Calculations on Pd₂Co (001) (space group C2/m) (17.8 Å film) with HSE06 (remark: doubtful: the cells may be in different spin or electronic states, so their differences needn't come from the stated change) yield a net moment of 0.94 μB per atom. Calculations on neutral Vac_{S} (site 1 of 2) in Ge₃SSeTe (space group P1) (36-atom cell) with HSE06 yield a mean outward shift of the defect site's first shell of neighbours of -0.101 Å and a largest shift of a host atom of 0.736 Å.